Formula	Space group	Case	Theory	Remark	Result
Si dangling bond with mixed Ge/O/Si backbonding near the interface of a HfO2/SiO2 stack on Si0.75Ge0.25(001) pseudomorphic to Si	-	0.6 Å into the Si0.75Ge0.25 from interface 1, the upper (001) face of Si0.75Ge0.25 against SiO2, total charge 0, reaction: Si-H + H2O → Si-OH + H2	HISS	one path at one site in one model; the products have a lower arrangement; not checked against measurements	FS energy vs. lone neutral passivated center and H2O(g) 0.33 eV
ZnO (space group P63mc) with 2.08% Ti occupancy of the Zn sites (8.8×10²⁰ Ti atoms per cm³)	-	periodically repeated neutral dopants, lattice constants fixed at the undoped r2SCAN values, no SOC	TASK on r2SCAN geometries	not checked against measurements	mean energy of the lowest minority-spin Ti d level in the conduction band (above the valence band edge) 3.98 eV; bottom of the lowest minority-spin Ti d level in the conduction band (above the valence band edge) 3.92 eV; top of the lowest minority-spin Ti d level in the conduction band (above the valence band edge) 4.08 eV; filling of the lowest minority-spin Ti d level in the conduction band 0.0 %; share on Ti of the lowest minority-spin Ti d level in the conduction band 76 %
gaseous MoF(NH2)	-	name: amidofluoromolybdenum	ωB97M-V without VV10//ωB97X-D3(BJ)	not checked against measurements	orientationally averaged static electronic polarizability 8.53 Å³
1st intermediate of In-O cleavage by aq. HF2⁻ (InF2(H2O)-OIn(OH)2(H2O), cluster model for In2O3)	-	3 further explicit waters, etchant at 1 mol/L, a path on which the metal first binds the new group; at this point: with the bond whole and a new group other than water on the metal	ωB97M-V/SMD//B3LYP-D4	-	Wiberg bond index of the In–O bond to the leaving group 0.35; q_IAO(central In) 1.62 e; leaving O atom charge (IAO) -0.91 e
amorphous InGaZnO4 of low density (4.75 g/cm³)	-	Ga atom (neighbours O at 1.83, 1.83, 1.84 and 1.86 Å; nearest metal In at 2.98 Å; 3.48 Å from the defect) at interstitial H (charge 0; as H on metal; nearest metals Zn at 1.6 Å, Ga at 3.5 Å, Ga at 4.1 Å, Ga at 4.2 Å and In at 4.4 Å)	HSE06 on r2SCAN geometries	a learned potential made the glass; this form is never the stable one in HSE06	s-orbital spin population in the atom's PAW sphere -0.002 electrons; p-orbital spin population in the atom's PAW sphere -0.002 electrons; d spin density integrated over the atom's PAW sphere 0.002 electrons
single In adatom on freestanding graphene with a trivacancy (V3)	-	-	rev-vdW-DF2 on r2SCAN+rVV10 geometries	not checked against measurements; leaving the opening costs more	out-of-plane migration barrier through the layer, starting at the deepest site 0.02 eV
thermal ALD of molybdenum films on Mo(110) from MoCl5, with H2O as the second reactant	-	doses: 10 Pa for 2 s then 100 Pa for 10 s, with 5 s purges	a mean-field microkinetic model on optB88-vdW//rev-vdW-DF2 (worse than guessing on published processes)	this model missed its lab check; saturation is unsure, as dense layers rebuild the surface; no growth of Mo, with solid MoO2 favoured; that may be false, as this functional puts deposition too far uphill	net GPC (Mo, 300 °C) 0.00 atoms/nm²; net GPC (Mo, 400 °C) 0.00 atoms/nm²
ruthenium monosilicide (RuSi)	Pm-3m, no. 221	unsupported (111) film with a thickness of 0.42 nm, made, 5-atomic-layer slab with two Si-terminated surfaces	r²SCAN	-	optimized spacing between layers 1 and 2, counted from the top surface 0.780 angstrom; optimized spacing between layers 2 and 3, counted from the top surface 0.807 angstrom; optimized spacing between layers 3 and 4, counted from the top surface 0.807 angstrom
a bilayer of H-WSTe (Te-W-S from the bottom) on MoSe2 in AbA BcB stacking	-	sites lettered from the bottom, anions in capitals, strained to a common lattice	HSE06 on r2SCAN+rVV10 geometries	not checked against measurements	computed VBM–CBM gap 0.81 eV
a-In–Ga–Zn–O with cation ratio In:Ga:Zn = 1:3:6	-	O atom (bonded to 1 In, 1 Ga and 1 Zn at 1.80 to 2.06 Å), pristine, quenched model 3	LAK on r2SCAN geometries	such values missed their lab check; a learned potential made the glass	¹⁷O quadrupolar coupling constant C_Q 3.90 MHz
clean C54-TiSi2(001) surface	-	reaction [C4H9S]* + Hf(NMe2)4 → NMe2* + [C4H9S]Hf(NMe2)3 (Hf(NMe2)4 = tetrakis(dimethylamido)hafnium) at a full inhibitor layer of butanethiol (bound by BuSH → C4H9S* + H*; 5.1 per nm²), less one molecule per cell,, A = 1.57 nm², P = 10 Pa	transition-state theory on optB88-vdW//r2SCAN+rVV10	not checked against measurements; from a constrained structure, not a true saddle; the slab has a lower form; the true top may be higher; with estimated vibrations	Arrhenius activation energy at 250 °C, relative to the adsorbed state 2.51 eV; log k (base 10, k in s⁻¹) for the surface reaction from the adsorbed state at 250 °C -16.0; log10 of the probability of reaction per gas-surface collision at 250 °C -26.4
1/2 Ga2Br6(s) → GaBr3(g)	-	molecular solid, space group: P21/c, formula units per primitive cell: 2	PBE0-D4//rev-vdW-DF2	the same calculation in rev-vdW-DF2 missed its lab check on differences between like compounds	electronic energy change on sublimation (no vibrational terms) 107.4 kJ/mol; heat of sublimation at 298 K 102.5 kJ/mol
AlN (wurtzite), Sc content 16.7% of all cation sites, Sc in alternate (0001) layers only	-	fully relaxed Al40Sc8N48 supercell	PBEsol	the same calculation in r2SCAN+rVV10 missed its lab check	electromechanical coupling factor kt² 11.8 %
amorphous HfO2 on amorphous Al2O3	-	O atom (bonded to 3 Hf at 2.06 to 2.12 Å; 1.5 Å from the defect's centre; 5.9 Å into the amorphous HfO2 from the interface) at interstitial H (charge +1; 4.7 Å into the amorphous HfO2 from the interface) in a stack	PBEsol ΔSCF on HSE06 geometries	atoms' shifts narrowly missed their lab check; one small model of the interface	O 1s CLS vs. mean BE inside defect-free a-HfO2 0.30 eV; O 1s initial-state shift with respect to the average binding energy in the interior of the amorphous HfO2 without the defect 0.15 eV; ΔBE(O 1s), final-state component, w.r.t. avg. BE inside defect-free a-HfO2 0.15 eV
α-alumina	R-3c, no. 167	S_O, spin-polarized, total moment 0 μB at charge state +2 and 1 μB at charge state +1	HISS	one charge is never the lowest (negative U); a lower electronic state was found; such values missed their lab check	vertical luminescence energy for conduction-band electron capture, initial defect charge +2 3.25 eV; vertical absorption energy for exciting a valence band electron to the defect at charge +2 6.20 eV
amorphous TiO2 surface with an OH density of 4.1 nm⁻²	-	reaction O-H* + MoO2Br2 → O-MoOBr2(OH)*, A = 1.46 nm², P = 10 Pa	transition-state theory on rev-vdW-DF2//r2SCAN+rVV10	this method missed its lab check on sticking probabilities; a higher saddle may lie on the way; an unconfirmed saddle; from a constrained structure, not a true saddle; one patch of a glass that a learned potential made; with estimated vibrations	log k (base 10, k in s⁻¹) for the surface reaction from the adsorbed state at 250 °C 5.8
RuO2(110) (clean surface)	-	reaction aniline → C6H6N* + H* (by C-H scission), lateral cell area: 1.18 nm²	r2SCAN+rVV10	not checked against measurements; r2SCAN+rVV10's magnetism here may be an artefact	ΔE_rxn (separated reactants → adsorbed products) -2.49 eV
aluminum (Al)	Fm-3m, no. 225	Al-site Au at the (111) ISF	r2SCAN (VASP)	-	Bader charge of Au at the site nearest the fault plane -2.3 e; distance from Au on the site closest to the fault plane to its nearest Al neighbor 2.774 angstrom; Au off-site displacement (site nearest the fault plane) 0.09 angstrom; Bader charge of Au far from the fault -2.4 e; minimum Au–Al distance far from the fault plane 2.824 angstrom; off-center displacement of Au far from the fault 0.00 angstrom
gaseous ZnEt(CF3)⁺	-	doublet, cation of: ethyl(trifluoromethyl)zinc	ωB97X-D3(BJ)	-	shortest Zn–C bond length (central atom to ligand) 2.047 angstrom; maximum centre-to-ligand Zn–C distance 2.139 angstrom; θ(C–Zn–C) 179 deg
ordered Hf0.5Zr0.5O2	Pc, no. 7	N_O, polar orthorhombic phase, Hf and Zr in alternate (001) planes, charge 0, spin 1/2, on the O site with 2 Hf and 1 Zr at a mean 2.11 Å, about C1 symmetry, nucleus: O with 2 Zr at 2.03 to 2.15 Å and 1 Hf at 2.13 Å, 2.82 Å from the atom with the most spin	PBEsol on HSE06 geometries	this charge is never the stable one	¹⁷O isotropic hyperfine coupling constant -8.27 MHz; anisotropic ¹⁷O hyperfine coupling constant b (A∥ = a + 2b) -4.89 MHz; ¹⁷O nuclear quadrupole coupling e²Qq/h 1.58 MHz; N↑ − N↓ in the atom's Voronoi cell 0.030 electrons
interstitial oxygen in amorphous gallium zinc oxide (Ga:Zn = 2:1)	-	at a site where it rests at charge 0 as a peroxide ion, with O bonded to Ga at 1.92 Å, Zn at 1.96 Å, and O bonded to Ga at 1.87 Å	r²SCAN	a learned potential made the glass; not checked against measurements, and a related check on crystals missed; a single hole may be bound too weakly; one site in one model; a lower form of another sort isn't counted; the holes would rather be in the valence band	charge-state transition level (1-/0) under the CBM 1.60 eV; charge-state transition level (2-/1-) under the CBM 1.63 eV; acceptor ionization energy (1-/0) -0.06 eV; charge-state transition level (2-/1-) referenced to the VBM -0.08 eV
surface reaction SiH2CH2CHCH2* → SiHCH2CHCH2* + H* on the Si-terminated PtSi(011) surface (axes b < a < c)	-	-	optB88-vdW//rev-vdW-DF2	not checked against measurements	ΔE_rxn (species adsorbed separately) -0.46 eV
PtAl2	Fm-3m	C trapped at a vacancy of Pt, C next to 8 Al	RPBE on rescaled r2SCAN geometries	not checked against measurements; a lower, broken-up form of the interstitial isn't counted	ZPE-uncorrected E_bind(C_i–vacancy) with attraction taken as positive 2.40 eV; C–vacancy binding energy (relative to interstitial C, positive for attraction, with r2SCAN ZPE correction) 2.47 eV
additional lithium atom in the amorphous MgSiO3 matrix	-	q = +1, mean over supercells	r²SCAN	a learned potential made the glass	Bader atomic charge of Li at the TS of the hop 0.92 e; total magnetic moment at the transition state of migration 0 μ_B; d_min(Li–X), X = any atom, migration saddle point 1.85 angstrom; strain energy of the amorphous host at the migration saddle point 0.70 eV